DFT results

| formula | symmetry | theory | remark | result | measured |
|---|---|---|---|---|---|
| Mg₃Zr₅ | No. 25 | DFT-r2SCAN | metallic, and in good metals electrons carry most of the heat | Pugh's ratio B/G 2.41; vl 4.70 km/s; transverse sound velocity 2.43 km/s; average sound speed v_avg 2.72 km/s; Debye temperature TD 285 K; theoretical minimum κL 0.66 W m⁻¹ K⁻¹ | - |
| C₇H₅N₃OS | No. 14 | r²SCAN+rVV10 shifted to the HSE06 gap | - | static refractive index n(0) 1.89; electronic contribution to the dielectric constant 3.59; n at 589 nm 1.99; optical anisotropy Δn in the long-wavelength limit 0.628; double refraction for 589 nm light 0.761; Abbe value 11 | - |
| Cr5SnS8 | Cm | DFT-r2SCAN | - | volume per atom 18.6 Å^3/atom | - |
| BaCu₂Zn₅ | No. 71 | DFT-r2SCAN | - | minimum copper–zinc bond distance d_min 2.40 Å; minimum barium–copper bond distance d_min 3.34 Å | - |
| Ti₆ZnSn | No. 200 | DFT-r2SCAN | - | electric field gradient (EFG) Vzz at titanium nuclei 3.33 ×10²¹ V/m²; Ti quadrupolar asymmetry parameter ηQ 0.45; magnitude of e²qQ/h at the Ti site 19.9 MHz; frequency of the uppermost Ti NQR line 4.17 MHz; electric field gradient (EFG) Vzz at zinc nuclei -0.24 ×10²¹ V/m²; Zn quadrupolar asymmetry parameter ηQ 0.86 | - |
| Na₃Mg₂RhO₆ | No. 12 | DFT-r2SCAN | - | antiferromagnetic transition temperature 115 K; mean-field critical temperature 179 K; θCW 152 K; magnon bandwidth W 86 meV; spin-wave velocity along the fastest direction 8.4 km/s; minimum spin-wave velocity 2.7 km/s | - |
| Ta₇Ir₆B₈ | No. 175 | DFT-r2SCAN | metallic, and in good metals electrons carry most of the heat | Pugh's ratio B/G 2.22; vl 5.57 km/s; transverse sound velocity 2.95 km/s; average sound speed v_avg 3.30 km/s; Debye temperature TD 431 K; theoretical minimum κL 1.2 W m⁻¹ K⁻¹ | - |
| NaBa3BiO6 | R-3c | DFT-HSE06 | - | computed smallest direct band-gap energy Eg,dir 3.69 eV; computed band-gap energy (incl. SOC) 3.54 eV; computed lowest direct energy gap with spin–orbit effects 3.70 eV | - |
| RbPaAs₂O₆ | No. 148 | DFT-r2SCAN | - | number of electrons in occupied 4s states per As atom 1.3; centre of gravity of the occupied As 4s states with respect to the top of the valence band -6.85 eV; number of electrons in occupied 4p states per As atom 1.8; centre of gravity of the occupied As 4p states with respect to the top of the valence band -3.52 eV; number of electrons in occupied 2p states per O atom 4.8; centre of gravity of the occupied O 2p states with respect to the top of the valence band -2.67 eV | - |
| La₃Pt₃Si₇ | No. 38 | DFT-r2SCAN | - | minimum platinum–silicon bond distance d_min 2.41 Å; minimum lanthanum–silicon bond distance d_min 3.19 Å | - |
| NpMo₂O₆ | No. 136 | r²SCAN+U | - | magnetization 0.71 T; spin polarisation at the Fermi level 100 % | - |
| TlSmSe₂ | No. 166 | r²SCAN+rVV10 | - | modulus of rigidity 25.6 GPa; E 64.5 GPa; Poisson's ratio ν 0.26; D_calc 7.20 g/cc; bulk modulus (K) 44.4 GPa; universal elastic anisotropy (AU) 0.88 | TlSmSe2 (monoclinic): density 6.94 g/cm³ (X-ray) |
| Y₄Mg₃Co | No. 123 | DFT-r2SCAN | - | volume per atom 25.7 Å^3/atom | - |
| SrIr₂Sb₂ | No. 12 | DFT-r2SCAN | - | ρλ figure of merit along the worst transport axis 31.6 ×10⁻¹⁶ Ω m² | - |
| Sr₂OSe | No. 14 | r²SCAN+rVV10 shifted to the HSE06 gap | - | direct absorption edge (α = 1 μm⁻¹) 4.25 eV; computed absorption onset relative to the band gap 0.08 eV; direct absorption edge (α = 10 μm⁻¹) 4.56 eV; linear absorption coefficient (direct transitions, 589 nm) 0.00 per μm; maximum theoretical PV efficiency for a 0.5-micrometer-thick absorber (direct absorption only) 0.0 % | - |
| BiIrBr6 | C2 | r²SCAN+rVV10 | - | electron effective mass at 9° from [101] 0.74 mₑ; electron effective mass along the b axis 2.7 mₑ; electron effective mass at 7° from [101̄] 3.5 mₑ | - |